DFT results

shorted PbTiO3 FeCAP (P4mm phase, (001) orientation) with SrO-terminated SrNbO3(001) on both sides, 17 cation planes with TiO2 outermost, SrNbO3 (Pm-3m perovskite) strained to the film's in-plane cell, sharp-interface monodomain model / r2SCAN+rVV10 (remark: not checked against measurements) / out-of-plane strain ε_zz in the middle of the film (vs. bulk at the same in-plane lattice constants) -1.8 % / mean out-of-plane polar cation–anion displacement δ_z in the bulk crystal 0.41 Å
P42/nmc-phase Hf0.5Zr0.5O2 with 6.25% O-site vacancies left uncompensated, 0 GPa, Hf16Zr16O60 quasirandom supercell, single configuration / r2SCAN+rVV10 (remark: not checked against measurements) / mean high-frequency relative permittivity 5.89